AcZnAsO (P4/nmm), (101) surface, 7.6 Å film
functional: MACE-MPA-0 (machine-learned potential)
surface energy γ: 0.72 J/m^2

Ba2Pt6GaGe (R-3m, no. 166), neutral Ga on the Pt site (GaPt), 30-atom cell, from the pure elements
functional: TM
remark: doubtful: it includes the strain energy of another functional's geometry
E_form: 0.20 eV

MoPtNi2 (I4/mmm, no. 139)
functional: mBEEF
remark: doubtful: it includes the strain energy of another functional's geometry
formation energy: -0.15 eV per atom

ZrSn3S4Se4 (C2/m, no. 12), S-site Sb (SbS) (next to 3 Sn), 1 in 8
functional: HSE
calculated electronic gap between occupied and empty levels: 0.000 eV

Hg2TeO4 (P2/c)
functional: GGA-PBEsol
remark: doubtful: it includes the strain energy of another functional's geometry
formation energy: -0.40 eV per atom

Y3Sc2InN6(010) surface (Cmmm, no. 65), 21.3 Å film
functional: GGA-PBEsol
surface energy γ: 1.12 J/m^2

Ta2PdS6 (C2/m, no. 12), S-site Se (SeS) (site 2 of 3), 1 in 18
functional: r²SCAN+D3(BJ)-ATM
substitutional energy: 0.42 eV

lithium monophosphide (P2_1/c, no. 14), Li-site Na (NaLi) (9-fold site), 1 in 32
functional: r²SCAN
substitutional energy: 0.48 eV

GaAl6BN8 (P-4m2, no. 115)
functional: r²SCAN
cell parameter a: 6.088 Å
c: 4.279 Å

V2Mo2Ge3Si5 (Amm2), Hf substituting for V (next to 3 Ge and 7 Si), 1 in 6
functional: MS-B86bl
remark: doubtful: it includes the strain energy of another functional's geometry
substitutional energy: 0.42 eV

AgZnGa, (11-20)-oriented film, about 9 Å thick, with Au for the outermost Ag
functional: LDA
work function φ: 4.79 eV

La2Ir2Ni (C2/m, no. 12), Ir-site Co (CoIr), 1 in 12
functional: GGA-PBEsol
DOS near EF (about ±0.4 eV): 0.709 states/eV per atom

ScPtPdNi (Pmmm), neutral Ni-on-Sc antisite, 32-atom cell
functional: r²SCAN
DOS near EF (about ±0.4 eV): 0.632 states/eV per atom
spin polarisation in the vicinity of the Fermi level: -54.78 %
net spin magnetisation per cell: 6.875 μB
largest single-site spin moment (m_max): 1.195 μB

Rh4CuAl3 (Pmmm, no. 47), Cu-site Ni (NiCu), 1 in 4
functional: r²SCAN+rVV10
DOS near EF (about ±0.4 eV): 0.424 states/eV per atom

Mg3Se2S (Pm, no. 6)
functional: PET-OMAD-S+D3(BJ) (machine-learned potential)
aggregate shear-wave velocity VS: 1.989 km s⁻¹
θD^el: 231.9 K

Y3AuZn2(10-10) surface (P-3m1, no. 164), 13.0 Å film
functional: HSE12
remark: doubtful: it includes the strain energy of another functional's geometry
surface energy γ: 1.28 J/m^2

TaPtSe3Te (Cm), sheet, 1 layer
functional: r²SCAN+SOC
remark: doubtful: it includes the strain energy of another functional's geometry
formation energy: -0.50 eV per atom

Rb2AgAsS4 (P-1, no. 2)
functional: HSE
cell parameter a: 6.822 Å
b-axis lattice constant: 7.109 Å
c: 11.24 Å

Ga7AlAs2Sb6 (Pm, no. 6), neutral Sb-site vacancy (VSb) (site 5 of 6), 32-atom cell, from the pure elements
functional: HSE
remark: doubtful: it includes the strain energy of another functional's geometry
E_form: 3.06 eV

W6PCl17 (Imm2, no. 44), neutral interstitial F atom (F_i), 24-atom cell
functional: r²SCAN
remark: doubtful: the result may have an error that comes from the set-up or the analysis
largest single-site spin moment (m_max): 0.659 μB

V4Co2Ni3 (Fmm2, no. 42)
functional: PET-OMat-S (machine-learned potential)
incompressibility: 206 GPa

HgZn3STe3(010) surface (Amm2, no. 38), 17.0 Å film
functional: r²SCAN+rVV10
surface energy γ: 0.47 J/m^2

tungsten(VI) oxide (P2_1/m, no. 11)
functional: rev-vdW-DF2
conduction-band effective mass: 0.30 mₑ
expt.: WO3 (P21/c): electron mass 0.9 m_e (298 K, approximate value)

FePt4Pd(110) surface (P4/mmm, no. 123), 7.7 Å film
functional: GGA-PBEsol
DOS near EF (about ±0.2 eV): 1.305 states/eV per atom
spin polarisation in the vicinity of the Fermi level: -2.99 %
largest single-site spin moment (m_max): 3.208 μB

Ir3Ni (P-6m2), neutral Ir vacancy (next to 12 Ir), 36-atom cell
functional: GGA-PBEsol
DOS near EF (about ±0.4 eV): 1.350 states/eV per atom

V5W3 (Cmmm, no. 65)
functional: r²SCAN
DOS near EF (about ±0.4 eV): 1.095 states/eV per atom
Voigt–Reuss–Hill shear modulus: 70.15 GPa
Hill-averaged Young's modulus: 191.7 GPa
ν (Hill average): 0.366
isotropic aggregate VP: 5.319 km s⁻¹
aggregate shear-wave velocity VS: 2.444 km s⁻¹

Ru2Co2NiAl5(010) surface (Amm2, no. 38), 4.1 Å film
functional: GGA-PBEsol
surface energy γ: 2.48 J/m^2

Ga2SiTe (I-42d), As substituting for Si, 1 in 8
functional: MACE-MPA-0 (machine-learned potential)
substitutional energy: -0.84 eV

AgIn2AsSe2 (I-4m2), (100) surface, 8.5 Å film
functional: r²SCAN+D3(BJ)-ATM
ionization potential: 4.70 eV

CaPtGa5 (P4/mmm, no. 123), Ga-site Zn (ZnGa) (12-fold site), 1 in 20
functional: HSE
DOS near EF (about ±0.4 eV): 0.255 states/eV per atom

HfSiO4 (I41/amd), Sn substituting for Hf, 1 in 6
functional: r²SCAN0
calculated largest gap near EF: 6.440 eV
calculated electronic gap between occupied and empty levels: 6.440 eV
expt.: undoped HfSiO4 (amorphous): band gap 6.0 eV

Al3PAs2 (Imm2), (010) surface, 17.9 Å film
functional: GGA-PBEsol
ionization potential: 5.44 eV